## an O vacancy with added NH near the interface of amorphous HfO2 on monolayer WSe2, 2.0 Å into the amorphous HfO2 from interface 1
TASK results
remark: one site in one model; shallow levels aren't counted
stable charge across the gap of monolayer WSe2: 0.00 e